- bare m-HfO2(-111) surface, ordered monolayer of the phosphonic acid C12H27O3P (R-PO(OH)2 → RPO3H* + H*, R = dodecyl, H* on a surface anion): BEEF-vdW on rev-vdW-DF2 geometries (remark: this kind of calculation missed its lab check; at one density or more, a proton has passed between the heads, so the equation gives their average form; at one density or more, protons moved, so the layer isn't quite the equation's product) energetically most favourable coverage on a per-molecule basis, of 2.29 and 4.58 2.29 molecules/nm²